r²SCAN predicts that Mg3CrN4 (Pmn21) has a N rms displacement from equilibrium along a, ⟨u_a²⟩^(1/2), at 298 K of 0.074 angstrom, a N rms displacement from equilibrium along b, ⟨u_b²⟩^(1/2), at 298 K of 0.075 angstrom and an rms thermal displacement of N atoms parallel to c at 298 K of 0.081 angstrom. r²SCAN gives CsUO3Cl (P21/m) a Cs rms displacement from equilibrium along a, ⟨u_a²⟩^(1/2), at 298 K of 0.144 angstrom, a Cs rms displacement from equilibrium along b, ⟨u_b²⟩^(1/2), at 298 K of 0.131 angstrom, an rms thermal displacement of Cs atoms parallel to c at 298 K of 0.170 angstrom, a U rms displacement from equilibrium along a, ⟨u_a²⟩^(1/2), at 298 K of 0.107 angstrom, a U rms displacement from equilibrium along b, ⟨u_b²⟩^(1/2), at 298 K of 0.076 angstrom and an rms thermal displacement of U atoms parallel to c at 298 K of 0.118 angstrom. r²SCAN gives BiSc(BO3)2 (R-3) an rms thermal displacement of Bi atoms parallel to c at 298 K of 0.081 angstrom, a r.m.s. amplitude of thermal vibration of Bi transverse to the c-axis at T = 298 K of 0.079 angstrom, an rms thermal displacement of Sc atoms parallel to c at 298 K of 0.075 angstrom, a r.m.s. amplitude of thermal vibration of Sc transverse to the c-axis at T = 298 K of 0.070 angstrom, an rms thermal displacement of B atoms parallel to c at 298 K of 0.085 angstrom and a r.m.s. amplitude of thermal vibration of B transverse to the c-axis at T = 298 K of 0.073 angstrom. r2SCAN+rVV10 gives Y2Bi4S9 (P-3c1) an rms thermal displacement of Y atoms parallel to c at 298 K of 0.103 angstrom, a r.m.s. amplitude of thermal vibration of Y transverse to the c-axis at T = 298 K of 0.103 angstrom, an rms thermal displacement of Bi atoms parallel to c at 298 K of 0.112 angstrom, a r.m.s. amplitude of thermal vibration of Bi transverse to the c-axis at T = 298 K of 0.115 angstrom, an rms thermal displacement of S atoms parallel to c at 298 K of 0.119 angstrom and a r.m.s. amplitude of thermal vibration of S transverse to the c-axis at T = 298 K of 0.113 angstrom. r2SCAN+rVV10 predicts that PtGe2Te2S2 (C2/m) has a Pt rms displacement from equilibrium along a, ⟨u_a²⟩^(1/2), at 298 K of 0.076 angstrom, a Pt rms displacement from equilibrium along b, ⟨u_b²⟩^(1/2), at 298 K of 0.066 angstrom, an rms thermal displacement of Pt atoms parallel to c at 298 K of 0.092 angstrom, a Ge rms displacement from equilibrium along a, ⟨u_a²⟩^(1/2), at 298 K of 0.085 angstrom, a Ge rms displacement from equilibrium along b, ⟨u_b²⟩^(1/2), at 298 K of 0.089 angstrom and an rms thermal displacement of Ge atoms parallel to c at 298 K of 0.114 angstrom. r²SCAN predicts that K2SbB3O8 (P21/c) has a B rms displacement from equilibrium along a, ⟨u_a²⟩^(1/2), at 298 K of 0.076 angstrom, a B rms displacement from equilibrium along b, ⟨u_b²⟩^(1/2), at 298 K of 0.081 angstrom, an rms thermal displacement of B atoms parallel to c at 298 K of 0.088 angstrom, an O rms displacement from equilibrium along a, ⟨u_a²⟩^(1/2), at 298 K of 0.090 angstrom, an O rms displacement from equilibrium along b, ⟨u_b²⟩^(1/2), at 298 K of 0.100 angstrom and an rms thermal displacement of O atoms parallel to c at 298 K of 0.113 angstrom. r²SCAN gives ordered Sn0.5Si0.5F3 (C2/c) a Sn rms displacement from equilibrium along a, ⟨u_a²⟩^(1/2), at 298 K of 0.133 angstrom, a Sn rms displacement from equilibrium along b, ⟨u_b²⟩^(1/2), at 298 K of 0.109 angstrom, an rms thermal displacement of Sn atoms parallel to c at 298 K of 0.125 angstrom, a Si rms displacement from equilibrium along a, ⟨u_a²⟩^(1/2), at 298 K of 0.090 angstrom, a Si rms displacement from equilibrium along b, ⟨u_b²⟩^(1/2), at 298 K of 0.104 angstrom and an rms thermal displacement of Si atoms parallel to c at 298 K of 0.098 angstrom. r2SCAN+rVV10 predicts that Mn2VSe6 (C2/m) has a Se rms displacement from equilibrium along a, ⟨u_a²⟩^(1/2), at 298 K of 0.110 angstrom, a Se rms displacement from equilibrium along b, ⟨u_b²⟩^(1/2), at 298 K of 0.093 angstrom and an rms thermal displacement of Se atoms parallel to c at 298 K of 0.108 angstrom.